When Bi$_{2}$Rh$_{2}$O$_{7}$ pyrochlore is calculated with r2SCAN, with independent particles, the imaginary refractive index k of the film at 248 nm is 1.90 and the index of refraction of the film at 248 nm is 2.84.

We ran r2SCAN+U with the gap of HSE06, with independent particles on Cu$_{4}$Co$_{3}$GaO$_{8}$ [R-3m] and found that its imaginary refractive index k of the film at 248 nm is 1.66 and its index of refraction of the film at 248 nm is 2.72.

When Bi2In3O8 [C2/m] is calculated with r2SCAN, with independent particles, the imaginary refractive index k of the film at 248 nm is 0.79 and the index of refraction of the film at 248 nm is 2.41.

When ZrTaC$_{2}$ [R-3m] is calculated with r2SCAN, with independent particles, the imaginary refractive index k of the film at 248 nm is 2.42 and the index of refraction of the film at 248 nm is 2.79.

We ran r2SCAN, with independent particles on BaOs$_{4}$B$_{4}$ [P4$_{2}$/n] and found that its imaginary refractive index k of the film at 248 nm is 2.52 and its index of refraction of the film at 248 nm is 2.18.

We ran r2SCAN, with independent particles on YSc$_{2}$Au$_{6}$ [Immm] and found that its imaginary refractive index k of the film at 248 nm is 2.08 and its index of refraction of the film at 248 nm is 2.39.

When AgBi4Cu3O4Se4 [P-42m] is calculated with r2SCAN+rVV10 with the gap of HSE06, with independent particles, the imaginary refractive index k of the film at 248 nm is 1.85 and the index of refraction of the film at 248 nm is 2.77.

When Hf$_{2}$C [R-3m] is calculated with r2SCAN+D4, with independent particles, the imaginary refractive index k of the film at 248 nm is 1.84 and the index of refraction of the film at 248 nm is 2.29.

We ran r2SCAN with the gap of HSE06, with independent particles on Tl$_{2}$Ti$_{2}$O$_{7}$ [P4$_{3}$2$_{1}$2] and found that its imaginary refractive index k of the film at 248 nm is 1.53 and its index of refraction of the film at 248 nm is 2.74.

When Ti$_{2}$W$_{7}$Sn [P4/mmm] is calculated with r2SCAN, with independent particles, the imaginary refractive index k of the film at 248 nm is 3.33 and the index of refraction of the film at 248 nm is 3.04.

We ran r2SCAN, with independent particles on InNb$_{2}$O$_{6}$ [P4$_{2}$/mnm] and found that its imaginary refractive index k of the film at 248 nm is 1.38 and its index of refraction of the film at 248 nm is 2.71.

We ran r2SCAN with the gap of HSE06, with independent particles on TlSbO$_{2}$ [C2/c] and found that its imaginary refractive index k of the film at 248 nm is 1.41 and its index of refraction of the film at 248 nm is 2.74.

We ran r2SCAN with the gap of HSE06, with independent particles on CaLaAgSe$_{2}$S [Cmcm] and found that its imaginary refractive index k of the film at 248 nm is 1.65 and its index of refraction of the film at 248 nm is 2.71.

When Zr4N4SeBr2 [R-3m] is calculated with r2SCAN+D4 with the gap of HSE06, with independent particles, the imaginary refractive index k of the film at 248 nm is 1.16 and the index of refraction of the film at 248 nm is 3.29.

When titanium disulfide (TiS$_{2}$) [R-3m] is calculated with r2SCAN+D4 with the gap of HSE06, with independent particles, the imaginary refractive index k of the film at 248 nm is 2.16 and the index of refraction of the film at 248 nm is 2.73.

We ran r2SCAN, with independent particles on Ba$_{4}$Pb$_{3}$Ti$_{4}$Nb$_{4}$O$_{24}$ [P-3m1] and found that its imaginary refractive index k of the film at 248 nm is 1.24 and its index of refraction of the film at 248 nm is 2.82.

When PbLaBi$_{3}$Nb$_{2}$O$_{11}$Te [P2$_{1}$] is calculated with r2SCAN with the gap of HSE06, with independent particles, the imaginary refractive index k of the film at 248 nm is 1.61 and the index of refraction of the film at 248 nm is 2.80.

When NaLa$_{2}$BiTeSe [P-3m1] is calculated with r2SCAN with the gap of HSE06, with independent particles, the imaginary refractive index k of the film at 248 nm is 1.87 and the index of refraction of the film at 248 nm is 2.69.

When AlSn6O8 [F-43m] is calculated with r2SCAN, with independent particles, the imaginary refractive index k of the film at 248 nm is 1.32 and the index of refraction of the film at 248 nm is 1.97.

When La$_{2}$NiSe$_{2}$S$_{2}$ [I4/mmm] is calculated with r2SCAN with the gap of HSE06, with independent particles, the imaginary refractive index k of the film at 248 nm is 1.29 and the index of refraction of the film at 248 nm is 3.32.

We ran r2SCAN, with independent particles on Ta$_{3}$N [Immm] and found that its imaginary refractive index k of the film at 248 nm is 2.34 and its index of refraction of the film at 248 nm is 2.08.

We ran r2SCAN+U with the gap of HSE06, with independent particles on Pb$_{2}$MgMoO$_{6}$ [Fm-3m] and found that its imaginary refractive index k of the film at 248 nm is 1.68 and its index of refraction of the film at 248 nm is 1.89.

When Nb$_{2}$Mo$_{2}$O$_{11}$ [P-1] is calculated with r2SCAN+U with the gap of HSE06, with independent particles, the imaginary refractive index k of the film at 248 nm is 0.96 and the index of refraction of the film at 248 nm is 2.91.

When Cu$_{4}$Si$_{2}$SeS$_{5}$ [P1] is calculated with r2SCAN with the gap of HSE06, with independent particles, the imaginary refractive index k of the film at 248 nm is 1.61 and the index of refraction of the film at 248 nm is 2.79.